formula	space group	system	method	result	expt.
tetragonal AgGaS$_{2}$	-	ε$_{biax}$ = -4.5% in the (001) plane	DD-r2SCANH	calculated smallest direct gap 2.591 eV	unstrained AgGaS2 (I-42d): band gap 2.56 eV
2H-NbS$_{2}$	P6$_{3}$/mmc, hexagonal	sheared by +4.5% between the [1$\bar{1}$00] and [0001] axes	rVV10	density of states within about 0.2 eV of the Fermi level 0.961 states/eV per atom; energy relative to the unstrained cell 1.715 meV/atom; shear stress 0.583 GPa	-
GaAl3N2P2	P3m1	+3% biaxial strain in the (0001) plane	MACE-MPA-0 (machine-learned potential)	volume 16 Å³ per atom	-
SSeSi	Ima2, orthorhombic	P = 4 GPa	HSE06+D3	lattice constant a 5.550 Å; lattice constant b 9.063 Å; lattice constant c 5.356 Å; density 3.430 g/cm³; mean distance to the nearest neighbour 2.162 Å; shortest distance from S to its first shell of neighbours 2.119 Å	SSeSi (phase not stated) at ambient pressure: density 2.63 g/cm³ (orthorhombic, shock-synthesised)